{"formula": "interstitial H near the interface of pseudomorphic Si0.5Ge0.5 on Si(001)", "case": "4.1 Å into the Si from interface 1, bonded to 2 Si at charge +1, bonded to 1 Si at charge -1", "xc": "HISS", "remark": "one site in one model; a metastable level in HSE06; the same calculation in HSE06 missed its lab check", "trap energy ET − EV for the +1/0 transition, with respect to the Si₀.₅Ge₀.₅ valence band [eV]": 0.64, "trap energy ET − EV for the 0/-1 transition, with respect to the Si₀.₅Ge₀.₅ valence band [eV]": 0.38}
{"formula": "SiO₂ on biaxially strained Si₀.₅Ge₀.₅(001) (in-plane lattice constant of Si)", "case": "Si dangling bond (backed by two Si and one Ge, a centre of the Pb family) near the interface, in the Si₀.₅Ge₀.₅, 0.9 Å away from interface 1", "xc": "DFT-r2SCAN", "remark": "one site in one model; the same calculation in HSE06 failed its lab check on Si and SiC", "trap energy ET − EV for the 0/-1 transition, with respect to the Si₀.₅Ge₀.₅ valence band [eV]": 0.10}
{"formula": "Si dangling bond back-bonded to one Ge, one O and one Si near the interface of HfO₂/SiO₂ on Si₀.₅Ge₀.₅(001) pseudomorphically strained to Si", "case": "distance into Si₀.₅Ge₀.₅ from interface 1: 0.6 Å (upper (001) face of Si₀.₅Ge₀.₅, SiO₂ overlayer)", "xc": "DFT-HSE06", "remark": "one site in one model; one charge is only metastable; this method failed its lab check on Si and SiC", "trap energy ET − EV for the +1/0 transition, with respect to the Si₀.₅Ge₀.₅ valence band [eV]": -0.01, "E_CBM(Si₀.₅Ge₀.₅) − ε(+1/0) [eV]": 0.75, "ε(+1/0) − E_VBM, a-SiO₂ [eV]": 4.48, "conduction band minimum of amorphous SiO₂ minus the (+1/0) charge transition level [eV]": 2.99, "ε(+1/0) − E_VBM, a-HfO₂ [eV]": 3.70, "conduction band minimum of amorphous HfO₂ minus the (+1/0) charge transition level [eV]": 1.86}